With rev-vdW-DF2//r2SCAN+rVV10, we obtain for the reaction HCl(g) → Cl(surface) + 1/2 H2(g) on TiN(111), with a full layer of O in the places of the next N, after adsorbing 6.5 Cl per nm² (0.93 nm² cell) (remark: not checked against measurements; a rebuilt layer, which a real surface needn't reach) a mean reaction energy between zero coverage and this coverage of -0.61 eV.